[DFT-r2SCAN] amorphous InGaZnO4, H atom (neighbours Zn at 1.64 Å (which has 4 O), Zn at 1.77 Å (3 O); nearest O at 2.57 and 2.67 Å) at an O vacancy holding one H (charge -1; as H on metal; the missing O was bonded to 1 In, 1 Ga and 2 Zn; nearest metals Zn at 1.9 Å, Zn at 2.1 Å, In at 2.7 Å, Ga at 2.7 Å and Zn at 3.1 Å) (remark: such values missed their lab check, which had only other elements; a learned potential made the glass; metals trap two of the electrons, and in HSE06 such forms are almost never as stable as charge +1): quadrupole coupling C_Q of ²H = 0.060 MHz, field-gradient asymmetry η = 0.21